DFT results

Calculations on the reaction dmap* + H2O* → Hdmap* + OH* on Cu(111) (Hdmap: 1-dimethylamino-2-propanol, dmap: 1-dimethylamino-2-propoxide) with harmonic transition-state theory on rev-vdW-DF2 (remark: this method missed its lab check on barriers) yield a log10 of the forward rate constant in s⁻¹ at 200 °C, per site at unit coverages of 9.1, a log10 of the forward rate constant in s⁻¹ at 300 °C, per site at unit coverages of 9.4, a log10 of the forward rate constant in s⁻¹ at 400 °C, per site at unit coverages of 9.6 and a log10 of the reverse rate constant in s⁻¹ at 300 °C, per site at unit coverages of 12.6. Calculations on CH3CH2I(a) → C2H5(a) + I(a) on the Rh(111) facet with harmonic transition-state theory on RPBE//rev-vdW-DF2 yield a log10(k_f/s⁻¹) at 200 °C of 8.0, a log10(k_f/s⁻¹) at 300 °C of 8.9, a log10(k_f/s⁻¹) at 400 °C of 9.5, a log10 of the reverse rate constant in s⁻¹ at 300 °C, per site at unit coverages of -0.2 and a log10 of the reactive sticking coefficient at 300 °C of -4.9. Calculations on the reaction Ru(Me-amd)2(CO)2* + O* → Ru(Me-amd)2(CO)* + CO2* on Ru(0001) (Me-amd: N,N'-dimethylacetamidinate) with harmonic transition-state theory on RPBE//rev-vdW-DF2 (remark: only an estimate, as no saddle converged) yield a log10 of the forward rate constant in s⁻¹ at 200 °C, per site at unit coverages of 0.7, a log10 of the forward rate constant in s⁻¹ at 300 °C, per site at unit coverages of 2.7, a log10 of the forward rate constant in s⁻¹ at 400 °C, per site at unit coverages of 4.2 and a log10 of the reverse rate constant in s⁻¹ at 300 °C, per site at unit coverages of 9.9. Calculations on the reaction Mo(CH2CHCHCH2)3* → Mo(CH2CHCHCH2)2* + CH2CHCHCH2* on Mo(110) with harmonic transition-state theory on rev-vdW-DF2 (remark: this method missed its lab check on barriers; the barrier may be far too high, as the path may not begin at the reactant's lowest pose; no saddle, as the path falls straight to the products) yield a log10(k_f/s⁻¹) at 200 °C of 2.4, a log10(k_f/s⁻¹) at 300 °C of 4.0, a log10(k_f/s⁻¹) at 400 °C of 5.2, a log10 of the reverse rate constant in s⁻¹ at 300 °C, per site at unit coverages of -3.9 and a log10 of the reactive sticking coefficient at 300 °C of 0.0. With harmonic transition-state theory on optB88-vdW//rev-vdW-DF2, we obtain for CHC* dissociation to C2* + H* on the IrAl(110) surface exposing both Al and Ir (remark: the same calculation in rev-vdW-DF2 missed its lab check on barriers) a log10(k_f/s⁻¹) at 200 °C of 2.7, a log10(k_f/s⁻¹) at 300 °C of 4.6, a log10(k_f/s⁻¹) at 400 °C of 5.9 and a log10 of the reverse rate constant in s⁻¹ at 300 °C, per site at unit coverages of 3.3. With harmonic transition-state theory on r²SCAN+rVV10//rev-vdW-DF2, we obtain for the reaction Mo((CH3)3CNH)(NH3)* → Mo((CH3)3CNH)(NH2)* + H* on Mo/N-terminated β-Mo2N(001) (remark: the same calculation in rev-vdW-DF2 missed its lab check on barriers; the program warned about an electronic state) a log10(k_f/s⁻¹) at 200 °C of 7.7, a log10(k_f/s⁻¹) at 300 °C of 8.5, a log10(k_f/s⁻¹) at 400 °C of 9.1 and a log10 of the reverse rate constant in s⁻¹ at 300 °C, per site at unit coverages of -2.7. With harmonic transition-state theory on RPBE//rev-vdW-DF2, we obtain for *CHCHC → *CHC + *CH on the Si-terminated (10-12) facet of TaSi2 (remark: the surface itself rearranges; a much lower path may exist) a log10(k_f/s⁻¹) at 200 °C of -5.3, a log10(k_f/s⁻¹) at 300 °C of -2.1 and a log10(k_f/s⁻¹) at 400 °C of 0.2. Calculations on Al(CH3)3* dissociation to Al(CH3)2* and CH3* on Al–Sc-terminated Al3Sc(111) with an adlayer of 16.4 Al atoms nm⁻² (1.16 nm² of surface per periodic cell) with harmonic transition-state theory on r²SCAN+rVV10//rev-vdW-DF2 (remark: the same calculation in rev-vdW-DF2 missed its lab check on clean surfaces' barriers; the surface itself rearranges; an adsorbed state may be short-lived; only an estimate, as no saddle converged) yield a log10(k_f/s⁻¹) at 200 °C of 12.2, a log10(k_f/s⁻¹) at 300 °C of 12.3 and a log10(k_f/s⁻¹) at 400 °C of 12.4. With harmonic transition-state theory on optB88-vdW//rev-vdW-DF2, we obtain for TiH* dissociation to Ti* + H* at the N/Ti-terminated TiN(100) surface (remark: the same calculation in rev-vdW-DF2 missed its lab check on barriers) a log10(k_f/s⁻¹) at 200 °C of 1.4, a log10(k_f/s⁻¹) at 300 °C of 3.4, a log10(k_f/s⁻¹) at 400 °C of 4.7 and a log10 of the reverse rate constant in s⁻¹ at 300 °C, per site at unit coverages of 10.9. Calculations on IrH(PF3)2* → IrH(PF3)* + PF3* on Si-terminated IrSi(011) (lattice parameters b < a < c) with harmonic transition-state theory on rev-vdW-DF2 (remark: this method missed its lab check on barriers) yield a log10(k_f/s⁻¹) at 200 °C of 0.2, a log10(k_f/s⁻¹) at 300 °C of 2.5, a log10(k_f/s⁻¹) at 400 °C of 4.2 and a log10 of the reverse rate constant in s⁻¹ at 300 °C, per site at unit coverages of 2.8. Calculations on C4* (star) → CCC* + C* on CoSi2(111) (Si-terminated) (star-C4: three bare carbon atoms around a fourth) with harmonic transition-state theory on rev-vdW-DF2 (remark: this method missed its lab check on barriers; the surface itself rearranges) yield a log10(k_f/s⁻¹) at 200 °C of -0.1, a log10(k_f/s⁻¹) at 300 °C of 2.3 and a log10(k_f/s⁻¹) at 400 °C of 4.0. Calculations on the reaction SiCl2N(C(CH3)(NCH(CH3)2))(CH(CH3)2)* → SiClN(C(CH3)(NCH(CH3)2))(CH(CH3)2)* + Cl* on Si-terminated NiSi2(111) with harmonic transition-state theory on r²SCAN+rVV10//rev-vdW-DF2 (remark: the same calculation in rev-vdW-DF2 missed its lab check on barriers) yield a log10(k_f/s⁻¹) at 200 °C of 8.2, a log10(k_f/s⁻¹) at 300 °C of 8.9, a log10(k_f/s⁻¹) at 400 °C of 9.3 and a log10 of the reverse rate constant in s⁻¹ at 300 °C, per site at unit coverages of 5.4. Calculations on the conversion of Ta(NH)I4* to Ta(HI)NI3* on N-terminated ε-TaN(10-11) with harmonic transition-state theory on optB88-vdW//rev-vdW-DF2 (remark: the same calculation in rev-vdW-DF2 missed its lab check on barriers; probably too high; only an estimate, as no saddle converged) yield a log10(k_f/s⁻¹) at 200 °C of -8.4, a log10(k_f/s⁻¹) at 300 °C of -4.5 and a log10(k_f/s⁻¹) at 400 °C of -1.6. With harmonic transition-state theory on optB88-vdW//rev-vdW-DF2, we obtain for the reaction Ti(N(CH3)2)2Cl2* → Ti(CH3NCH2)(N(CH3)2)Cl2* + H* on Al-terminated Al3Ti(110) (remark: the same calculation in rev-vdW-DF2 missed its lab check on barriers) a log10(k_f/s⁻¹) at 200 °C of -2.8, a log10(k_f/s⁻¹) at 300 °C of 0.0, a log10(k_f/s⁻¹) at 400 °C of 2.0, a log10 of the reverse rate constant in s⁻¹ at 300 °C, per site at unit coverages of 3.2 and a log10 of the reactive sticking coefficient at 300 °C of -2.8. With harmonic transition-state theory on RPBE//rev-vdW-DF2, we obtain for C2H5(ads) → C2H4(ads) + H(ads) on Al-terminated θ-phase CuAl2(001) a log10(k_f/s⁻¹) at 200 °C of -0.2, a log10(k_f/s⁻¹) at 300 °C of 2.1, a log10(k_f/s⁻¹) at 400 °C of 3.7 and a log10 of the reverse rate constant in s⁻¹ at 300 °C, per site at unit coverages of 4.9. With harmonic transition-state theory on RPBE//rev-vdW-DF2, we obtain for the reaction TaCp(CO)* → Ta(CO)* + (Cp)* on Al-terminated Al3Ta(110) (remark: only an estimate, as no saddle converged) a log10(k_f/s⁻¹) at 200 °C of -13.2, a log10(k_f/s⁻¹) at 300 °C of -8.5, a log10(k_f/s⁻¹) at 400 °C of -5.3 and a log10 of the reverse rate constant in s⁻¹ at 300 °C, per site at unit coverages of 6.6. With harmonic transition-state theory on optB88-vdW//rev-vdW-DF2, we obtain for the surface reaction CH3O* → HCHO* + H* on the Ni-terminated δ-Ni2Si(100) surface (axes b < a < c) (remark: the same calculation in rev-vdW-DF2 missed its lab check on barriers) a log10(k_f/s⁻¹) at 200 °C of 2.9, a log10(k_f/s⁻¹) at 300 °C of 4.7, a log10(k_f/s⁻¹) at 400 °C of 5.9 and a log10 of the reverse rate constant in s⁻¹ at 300 °C, per site at unit coverages of 9.9. Calculations on the elementary step *SiHF → *SiF + *H on the Si/Ti-terminated (131) facet of TiSi2 (C54 structure, a < b < c) with harmonic transition-state theory on rev-vdW-DF2 (remark: this method missed its lab check on barriers) yield a log10(k_f/s⁻¹) at 200 °C of 9.7, a log10(k_f/s⁻¹) at 300 °C of 10.3, a log10(k_f/s⁻¹) at 400 °C of 10.8 and a log10 of the reverse rate constant in s⁻¹ at 300 °C, per site at unit coverages of 11.3. With harmonic transition-state theory on r²SCAN+rVV10//rev-vdW-DF2, we obtain for H loss from cyclic C(CHCH3)CHCHCHCH* to cyclic C(CHCH2)CHCHCHCH* and adsorbed H on Al-terminated RuAl(100) (remark: the same calculation in rev-vdW-DF2 missed its lab check on barriers) a log10(k_f/s⁻¹) at 200 °C of -0.9, a log10(k_f/s⁻¹) at 300 °C of 1.6, a log10(k_f/s⁻¹) at 400 °C of 3.4, a log10 of the reverse rate constant in s⁻¹ at 300 °C, per site at unit coverages of 7.5 and a log10 of the reactive sticking coefficient at 300 °C of 0.0. With harmonic transition-state theory on RPBE//rev-vdW-DF2, we obtain for the reaction Hf(N(CH3)2)2(NH2)* → Hf(N(CH3)2)2(NH)* + H* on Hf/N-terminated HfN(100) (remark: the program warned about an electronic state; the barrier may be too low, as DFT didn't follow the whole path) a log10(k_f/s⁻¹) at 200 °C of 5.3, a log10(k_f/s⁻¹) at 300 °C of 6.6, a log10(k_f/s⁻¹) at 400 °C of 7.6 and a log10 of the reverse rate constant in s⁻¹ at 300 °C, per site at unit coverages of -1.2. Calculations on the elementary step CH2CHCCH2* + O* → CH2CHCCH* + OH* on Ir(211) with harmonic transition-state theory on rev-vdW-DF2 (remark: this method missed its lab check on barriers; a much lower path may exist) yield a log10 of the forward rate constant in s⁻¹ at 200 °C, per site at unit coverages of -3.6, a log10 of the forward rate constant in s⁻¹ at 300 °C, per site at unit coverages of -0.7, a log10 of the forward rate constant in s⁻¹ at 400 °C, per site at unit coverages of 1.3 and a log10 of the reverse rate constant in s⁻¹ at 300 °C, per site at unit coverages of -2.7. Calculations on the surface reaction SiN(CH3)2* → N(CH3)2* + Si* on the Si-terminated Mo3Si(110) surface with harmonic transition-state theory on rev-vdW-DF2 (remark: this method missed its lab check on barriers) yield a log10(k_f/s⁻¹) at 200 °C of 11.5, a log10(k_f/s⁻¹) at 300 °C of 11.9, a log10(k_f/s⁻¹) at 400 °C of 12.1 and a log10 of the reverse rate constant in s⁻¹ at 300 °C, per site at unit coverages of 10.7. Calculations on CH3C(CH2)CH3* dissociation to CH3C(CH2)CH2* + H* on the NiAl(110) surface exposing both Al and Ni with harmonic transition-state theory on RPBE//rev-vdW-DF2 (remark: the reactant is unbound in this method, so this means little) yield a log10(k_f/s⁻¹) at 200 °C of 1.2, a log10(k_f/s⁻¹) at 300 °C of 3.1 and a log10(k_f/s⁻¹) at 400 °C of 4.4. With harmonic transition-state theory on r²SCAN+rVV10//rev-vdW-DF2, we obtain for the reaction Rh(CH3NC(CH2)NCH3)* → Rh* + CH3NC(CH2)NCH3* on Si-terminated MnP-type RhSi(011) (axes b < a < c) (remark: the same calculation in rev-vdW-DF2 missed its lab check on barriers; no saddle was found on the path) a log10(k_f/s⁻¹) at 200 °C of 0.9, a log10(k_f/s⁻¹) at 300 °C of 3.3, a log10(k_f/s⁻¹) at 400 °C of 5.0 and a log10 of the reverse rate constant in s⁻¹ at 300 °C, per site at unit coverages of 10.0.